CrMn2Te3 (#2), Bi atom occupying a Cr lattice site, 1 in 4 / DFT (PBEsol) / near-Fermi-level density of states (DOS, window half-width ≈ 0.4 eV) 0.522 states/eV per atom / near-EF spin polarization -45.48 % / total magnetization of the cell 6.616 Bohr magnetons / highest spin magnetic moment among all atomic sites 3.901 Bohr magnetons
niobium disulfide (#194) / r2SCAN+rVV10 (remark: doubtful) / near-Fermi-level density of states (DOS, window half-width ≈ 0.4 eV) 0.660 states/eV per atom
Hf4TiS2Se8 (#156), neutral vacant Se site (site 3 of 8), 45-atom cell / DFT (PBE) / near-Fermi-level density of states (DOS, window half-width ≈ 0.4 eV) 0.243 states/eV per atom
Mo2Ta2CN3 (#156), neutral vacant Ta site (next to 6 N), 32-atom cell / DFT (PBE) / near-Fermi-level density of states (DOS, window half-width ≈ 0.4 eV) 0.429 states/eV per atom
SnGe (R-3m), neutral Sn-on-Ge antisite, 28-atom cell / SCAN / near-Fermi-level density of states (DOS, window half-width ≈ 0.4 eV) 0.072 states/eV per atom
ThCu2H2 (P6/mmm) / DFT (PBEsol) / near-Fermi-level density of states (DOS, window half-width ≈ 0.4 eV) 0.477 states/eV per atom
Ba4BiAs (#63) / DFT-LDA / near-Fermi-level density of states (DOS, window half-width ≈ 0.4 eV) 0.616 states/eV per atom
α-tantalum hemicarbide (#164), vanadium atom occupying a Ta lattice site, 1 in 18 / DFT (PBEsol) / near-Fermi-level density of states (DOS, window half-width ≈ 0.4 eV) 0.320 states/eV per atom
HfPt2SeS4Te (#8) / r2SCAN+D3(BJ) (remark: doubtful) / near-Fermi-level density of states (DOS, window half-width ≈ 0.4 eV) 0.159 states/eV per atom
Nb2WMoS8 (#25) / rev-vdW-DF2 / near-Fermi-level density of states (DOS, window half-width ≈ 0.4 eV) 0.382 states/eV per atom
MgIn5 (#189) / r2SCAN meta-GGA / near-Fermi-level density of states (DOS, window half-width ≈ 0.4 eV) 0.451 states/eV per atom
MoCu2Rh (P-6m2) / WC / near-Fermi-level density of states (DOS, window half-width ≈ 0.4 eV) 0.837 states/eV per atom
Ba2Mn2Bi2O (#194), Ga atom occupying a Mn lattice site, 8.33% Ga / RPBE (remark: not the ground state) / near-Fermi-level density of states (DOS, window half-width ≈ 0.4 eV) 0.294 states/eV per atom / near-EF spin polarization -38.05 % / total magnetization of the cell 53.09 Bohr magnetons / highest spin magnetic moment among all atomic sites 4.519 Bohr magnetons
HfZr2Ti2N5 (R3m), S substituting for N (next to 3 Hf and 3 Ti), 6.67% S / PW91 / near-Fermi-level density of states (DOS, window half-width ≈ 0.4 eV) 0.368 states/eV per atom
pyrite-type iridium disulfide / DFT (PBE) / near-Fermi-level density of states (DOS, window half-width ≈ 0.4 eV) 0.667 states/eV per atom
HfRh3 (Pm-3m) / optB86b-vdW / near-Fermi-level density of states (DOS, window half-width ≈ 0.4 eV) 0.928 states/eV per atom
PtCuAl4 (#123) / DFT (PBE) / near-Fermi-level density of states (DOS, window half-width ≈ 0.4 eV) 0.346 states/eV per atom
A15 niobium-germanium (#223) / SCAN / near-Fermi-level density of states (DOS, window half-width ≈ 0.4 eV) 1.003 states/eV per atom
TaWSSe3 (#156), neutral vacant Ta site, 24-atom cell / DFT (PBE) / near-Fermi-level density of states (DOS, window half-width ≈ 0.4 eV) 0.292 states/eV per atom
face-centered cubic platinum / RPBE / near-Fermi-level density of states (DOS, window half-width ≈ 0.4 eV) 1.583 states/eV per atom
Sn2CGe (#115), neutral Sn-on-Ge antisite, 32-atom cell / DFT (PBE) / near-Fermi-level density of states (DOS, window half-width ≈ 0.4 eV) 0.244 states/eV per atom
TiZr2N3 (#164), neutral B at an interstitial site, 24-atom cell / DFT (PBE) / near-Fermi-level density of states (DOS, window half-width ≈ 0.4 eV) 0.367 states/eV per atom
Si6C5Ge (Pmm2), neutral Ge interstitial, 48-atom cell / r2SCAN+rVV10 / near-Fermi-level density of states (DOS, window half-width ≈ 0.4 eV) 0.085 states/eV per atom
AgInTe2 (R-3m) / r2SCAN meta-GGA / near-Fermi-level density of states (DOS, window half-width ≈ 0.4 eV) 0.426 states/eV per atom
Ga2AsSb (#156) / r2SCAN meta-GGA / near-Fermi-level density of states (DOS, window half-width ≈ 0.4 eV) 0.034 states/eV per atom
B1 titanium carbide, Hf atom occupying a Ti lattice site, 1 in 16 / DFT (PBEsol) / near-Fermi-level density of states (DOS, window half-width ≈ 0.4 eV) 0.159 states/eV per atom
rock-salt zirconium nitride, neutral vacant Zr site, 54-atom cell / DFT (PBE) / near-Fermi-level density of states (DOS, window half-width ≈ 0.4 eV) 0.289 states/eV per atom
TaNbAl6 (#12) / LAK / near-Fermi-level density of states (DOS, window half-width ≈ 0.4 eV) 0.136 states/eV per atom
cupric oxide (#131), N atom occupying an O lattice site, 25% N / DFT (PBE) / near-Fermi-level density of states (DOS, window half-width ≈ 0.4 eV) 0.449 states/eV per atom
vacancy-ordered double perovskite potassium hexabromoosmate / r2SCAN meta-GGA (remark: doubtful: the result may have an error that comes from the set-up or the analysis) / near-Fermi-level density of states (DOS, window half-width ≈ 0.4 eV) 0.393 states/eV per atom
Cu7Ni (#225) / vdW-DF-cx / near-Fermi-level density of states (DOS, window half-width ≈ 0.4 eV) 0.358 states/eV per atom
Al3Sn (#139), neutral vacant Al site (site 1 of 2), 32-atom cell / DFT (PBEsol) / near-Fermi-level density of states (DOS, window half-width ≈ 0.4 eV) 0.478 states/eV per atom